Calculated properties

According to r2SCAN, ordered HfNiPdIn<sub>0.5</sub>Al<sub>0.5</sub> in P-4m2, tetragonal has a mean Bader atomic volume of hafnium of 13.2 Å3, a mean Bader atomic volume of nickel of 16.1 Å3, a mean Bader atomic volume of palladium of 20.5 Å3, a mean Bader atomic volume of indium of 17.5 Å3 and a mean Bader atomic volume of aluminum of 9.1 Å3.
According to r2SCAN, ordered MgIn<sub>0.5</sub>Ga<sub>0.5</sub> in P4/mmm, tetragonal has a mean Bader atomic volume of magnesium of 7.4 Å3, a mean Bader atomic volume of indium of 36.0 Å3 and a mean Bader atomic volume of gallium of 31.6 Å3.
At the r2SCAN+rVV10 level, InGeSe in R-3m, rhombohedral shows a mean Bader atomic volume of indium of 22.7 Å3, a mean Bader atomic volume of germanium of 24.6 Å3 and a mean Bader atomic volume of selenium of 34.6 Å3.
According to r2SCAN+rVV10, C<sub>20</sub>H<sub>14</sub>ClNO<sub>4</sub> in P-1, triclinic has a mean Bader atomic volume of carbon of 9.6 Å3, a mean Bader atomic volume of hydrogen of 6.4 Å3, a mean Bader atomic volume of oxygen of 15.9 Å3, a mean Bader atomic volume of nitrogen of 10.6 Å3 and a mean Bader atomic volume of chlorine of 28.6 Å3.